MgHg3S4 (space group P3m1), +4.5% shear strain between [1-100] and [0001]; DFT (PBEsol); lowest Γ-point phonon frequency excluding acoustic modes (imaginary reported as negative): 22.13 cm^-1